C12H8AgN2O4 (space group P21/c) by r2SCAN+rVV10 -> modulus of elasticity in shear 8.1 GPa, elastic modulus 21.6 GPa, lateral contraction ratio ν 0.34, theoretical density 2.19 g/cc, K 15.8 GPa, universal elastic anisotropy index 9.3